Formula & Symmetry & Case & Functional & Volume [A^3/atom] \\
\hline
NiZrGe & P4/nmm & - & DFT-r2SCAN & 15.8 \\
In2STe2 & I4_1md & - & DFT-PBEsol & 39.9 \\
SrBiSbSnO6 & R3 & - & DFT (LDA) & 15.0 \\
Ba2O2Te & C2/m & - & MACE-MPA-0 (machine-learned potential) & 26.5 \\
HgTa8 & I4/mmm & - & optPBE-vdW & 18.6 \\
AuPd3 & I4/mmm & under 8 GPa pressure & DFT-PBEsol & 14.6 \\
InAl2P2N & I-4m2 & - & DFT-PBEsol & 17.6 \\
Cu2ZnI2Cl2 & Cmm2 & - & GFN1-xTB (tight binding) & 27.9 \\
ordered PbSe0.8Te0.2 & R-3m & -1% equibiaxial strain in (0001) & DFT-PBEsol & 29.1 \\
InHgPTe & R3m & -1.5% equibiaxial strain in (10-10) & HSE12s & 29.4 \\
Al3ZnLa & I-4m2 & - & MACE-MPA-0 (machine-learned potential) & 20.6 \\
1T-HfS2 & - & under 3 GPa pressure & r²SCAN+D3(BJ) & 20.7 \\